DFT results

crystal & case & theory & remark & result \\
\hline
Si dangling bond (backed by three N) near the interface of SiO2 on Si3N4 & at a depth of 2.0 Å in amorphous Si3N4 from interface 1 & HSE06 & one site in one model; this method missed its lab check & effective electron correlation energy, U_eff, of the defect in charge state 0 1.67 eV \\
gas-phase dissociative electron attachment e⁻ + GeH3(NEtMe) → GeH3⁻ + NEtMe & - & r2SCAN-D4//ωB97X-D3(BJ) & not checked against measurements & 0 K thermochemical threshold energy 1.11 eV \\